Q: What does SevenNet-l3i5+D3(BJ) (machine-learned potential) give for LaAlTaNbO₈ in P2 (remark: doubtful: the cell and its end members may not have kept one structure)?
A: The enthalpy of mixing ΔH_mix from the P2 end members LaAlTa₂O₈ and LaAlNb₂O₈ is 0.244 meV/atom.

Task: estimate the LDA result for a substitutional Te impurity at the P site (Te(P)) in Al₂PBi in I4̄2d (site fraction 1/8).
Answer: substitution energy E_sub 1.15 eV